DFT results

1. monoclinic copper antimonide Cu<sub>11</sub>Sb<sub>3</sub> (Pm, monoclinic), neutral Cu monovacancy (site 2 of 11), 28-atom supercell: HSE06 hybrid DFT density of states within about 0.4 eV of the Fermi energy 0.206 states/eV per atom
2. CaPt7Sb2P2 (I4/mmm), In substituting for Sb, 1 in 4: r2SCAN meta-GGA density of states within about 0.4 eV of the Fermi energy 0.335 states/eV per atom